DFT results

At the r²SCAN level, a neutral vacancy on the O sublattice (site 2 of 5) in Cd1 O8 Sn7 [Pmm2] (32 atoms per supercell, pure elements as reference) (remark: doubtful: it includes the strain energy of another functional's geometry) shows a defect formation energy of 3.0 eV.

At the SevenNet-0 (machine-learned potential) level, the (100) surface of ScNbSi [I4/mmm] (5.7 Å film) shows a γ$_{surf}$ of 1.9 J/m².

According to MACE-MPA-0 (machine-learned potential), a neutral vacancy on the Cu sublattice (site 1 of 2) in Cu3 Sb1 Te4 [I-42m] (40 atoms per supercell, pure elements as reference) has a defect formation energy of 0.4 eV.

According to EAM (force field), Al1 Au3 Ni1 Pd3 [C2/c] (remark: doubtful: it relaxed to a cell whose proportions differ from the given one's by over 8%) has an average volume per atom of 15 Å3/atom.